Calculated properties

Compound, Space group, System, Theory, Remark, Work function [eV], experiment
Hf3Si2, P4/mbm, "(101) slab, t_film = 6.4 Å", GAM, -, 3.62, -
Sc3Mn2PdGe3, Amm2, "(010) slab, t_film = 22.5 Å", DFT-HSE06, not the ground state; doubtful, 3.46, -
Ti, R-3m, "(11-20) slab, t_film = 5.8 Å", HSE12s, -, 3.34, "Ti (P63/mmc): work function = 4.1 eV (polycrystal, preferred literature value)"
LaPtPdAl2, P4/nmm, "(100) slab, t_film = 8.7 Å", DFT-r2SCAN, -, 3.88, -